DFT results

reaction Ir(EtCp)(cod)* → Ir(cyclo[C(CHCH3)CHCHCHCH])(cod)* + H* on Ir(111) precovered with 5.6 CO per nm², 1.61 nm² cell, cod: 1,5-cyclooctadiene
functional: r²SCAN+rVV10//rev-vdW-DF2
remark: the same calculation in rev-vdW-DF2 missed its lab check on clean surfaces' barriers; the barrier may be too high, as the path starts above the reactants' lowest state; any barrier to entering the layer is left out; only an estimate, as no saddle converged
E<sub>TS</sub> relative to the gas-phase reactant: -0.75 eV